[HISS] L21 AlNi2Ta, keeping the HfNi2Al lattice: magnetization M = 0.0 Bohr magnetons per atom